the aqueous cleavage of the Si-N bond of Si(OSiH3)(NH2)2-NHSiH3 (a cluster model of silicon oxynitride) by HF with HCl, 3 further explicit waters, etchant at 1 mol/L, its parts already together, associative path by LC-ωPBE-D3(BJ)/SMD//B3LYP-D4 (remark: this method missed its lab check) → Gibbs energy of the third intermediate relative to the separated reactants (adduct, 25 °C) -135.6 kJ/mol, Gibbs energy of the fourth transition state relative to the separated reactants (Si-N breaks, 25 °C) -98.4 kJ/mol, Gibbs energy of the product complex relative to the separated reactants (25 °C) -124.2 kJ/mol
hydroxylated m-ZrO₂(1̄11) slab with 4.5 bridge-bonded OH per nm² of surface, surface Zr atom (bonded to 6 O, and to Cl of the adsorbate; 1.6 Å below the adsorbate-free surface's top heavy atom; one of 2 alike) beside intact adsorbed Cl2, coverage 0.75 × 10¹⁴ cm⁻² by r2SCAN on r2SCAN+rVV10 geometries (remark: at best metastable, as a reacted form is lower; a bond of the surface opens) → Bader charge of Zr (ground state) 2.63 e, Bader charge of Zr (with the core hole, counting its charge) 2.68 e, range of the initial-state Zr 3d5/2 shifts over the like atoms (highest less lowest) 0.32 eV